First-principles data

Q: What does evGW0@r2SCAN give for triclinic K2Ga2IBr5 (P1, no. 1)?
A: The calculated E_gap is 2.28 eV.

Task: estimate the rVV10 result for triclinic C24H18N6 (P-1, no. 2) (at 0.5 GPa) (remark: doubtful: the gap is so narrow that the bands may be crossed or inverted).
Answer: calculated E_gap 0.11 eV

Task: estimate the PBEsol result for rhombohedral CdMoF6 (R-3, no. 148) (+1.6% biaxial strain in the (0001) plane).
Answer: largest atomic spin magnetic moment 1.225 μB

Task: estimate the PBEsol result for monoclinic Sn6AlGa2N3 (C2/m, no. 12).
Answer: ΔHf 0.27 eV per atom

Q: What does HSE06 give for hexagonal Lu4InGaN2 (P-6m2, no. 187)?
A: The B0 is 103 GPa.

Task: estimate the r2SCAN+D3(BJ) result for 4Hb-tantalum disulfide (+1.5% biaxial strain in the (0001) plane, other dimensions held).
Answer: mean distance to the closest neighbouring atom 2.477 Å, smallest first-neighbour distance of sulfur 2.471 Å and distance from sulfur to the furthest atom in its first coordination sphere 2.484 Å

Q: What does PET-OMat-S (machine-learned potential) give for monoclinic TaTiSn2Se8 (C2/m, no. 12)?
A: The ΔHf is -0.62 eV per atom.

Task: estimate the PBEsol result for rhombohedral W3Co3Al2 (R32, no. 155).
Answer: volume per atom 13.3 Å³/atom

Task: estimate the HSE06+D3 result for monoclinic C2H4N2Se2 (P2_1/c, no. 14) (on the lattice of C2H4N2S2).
Answer: conduction-band effective mass 1.06 m0

Q: What does PBEsol give for Ag2In3Sn (C2/m)?
A: The ΔHf is 0.04 eV per atom.

Task: estimate the PBEsol result for monoclinic Pd8InSn2 (C2/m, no. 12).
Answer: average distance from the Pd site to its 12 nearest neighbors 2.836 Å

Q: What does PBEsol give for monoclinic AuSn2Sb3 (Cm, no. 8)?
A: The ΔHf is 0.04 eV per atom.